DFT results

crystal & symmetry & theory & result \\
\hline
Sc4Ti2Sn3C3 & C2/c & r2SCAN meta-GGA & worst-axis resistivity scaling figure of merit ρ0 × λ 85.0 ×10⁻¹⁶ Ω m² \\
Sn3PdBa & I4mm & r2SCAN meta-GGA & absorptive part of the interband relative permittivity at 3 eV 14; absorptive part of the interband relative permittivity at 5 eV 6.0 \\
KAl9O14 & P21/c & r2SCAN meta-GGA & 3p-projected electron count per K site in the occupied bands 5.9; centre of gravity of the occupied K 3p states with respect to the top of the valence band -11.86 eV; 3p-projected electron count per Al site in the occupied bands 0.7; centre of gravity of the occupied Al 3p states with respect to the top of the valence band -3.70 eV; 2p-projected electron count per O site in the occupied bands 5.2; centre of gravity of the occupied O 2p states with respect to the top of the valence band -2.69 eV \\
Sn3Pd4Y & Pm & r2SCAN meta-GGA & 11 component of the elastic stiffness tensor in Voigt notation 138 GPa; 12 component of the elastic stiffness tensor in Voigt notation 105 GPa; 13 component of the elastic stiffness tensor in Voigt notation 92.0 GPa; 22 component of the elastic stiffness tensor in Voigt notation 174 GPa; 23 component of the elastic stiffness tensor in Voigt notation 98.2 GPa; 33 component of the elastic stiffness tensor in Voigt notation 130 GPa \\